Compound	Symmetry	System	Method	Work function [eV]
Ca4Hg3Bi	I4/mmm	(100) surface	r2SCAN meta-GGA	3.21
tetragonal PdTh2 (112) surface	I4/mcm	-	r2SCAN meta-GGA	3.25
cubic IrNa2Sr6 (110) surface	Fm-3m	-	r2SCAN meta-GGA	2.60
monoclinic Fe3Mn2 (11-3) surface	C2/c	-	r2SCAN meta-GGA	4.01
Er2Fe3Al	R-3m	(10-17) surface	r2SCAN meta-GGA	3.40
hexagonal tantalum heminitride (0001) surface	P-31m	-	r2SCAN meta-GGA	4.85
tetragonal In2MgTi (211) surface	P4/mmm	-	DFT (PBEsol)	3.95
hexagonal AuGaZr (0001) surface	P-6m2	-	r2SCAN meta-GGA	2.90